First-principles data

r2SCAN gives TcFe$_8$ [Fmmm] a computed band gap of 0.0 eV. DD-RSH-CAM with spin-orbit coupling gives Ga2SiS [I-42d] a computed band gap of 2.1 eV.